Computed values

According to DFT-PBEsol, the (010) surface plane of zinc germanium nitride (ZnGeN2) [#14] (film 9.6 angstroms in thickness) has a ⟨d_NN⟩ of 1.861 Å, a film thickness t from the outermost nuclear positions of 8.092 Å and a smallest interatomic separation of 1.745 Å.